Computed values

r2SCAN+rVV10 predicts that hexagonal LaPdTe [P-6m2, #187] (remark: metallic, and in good metals electrons carry most of the heat) has a ratio of bulk modulus to shear modulus of 2.26, a longitudinal sound velocity v_L of 4.11 km/s, a S-wave velocity V_S of 2.17 km/s, a mean sound speed of 2.43 km/s, a Θ_D of 246 K and an amorphous limit of the lattice thermal conductivity of 0.55 W/m-K.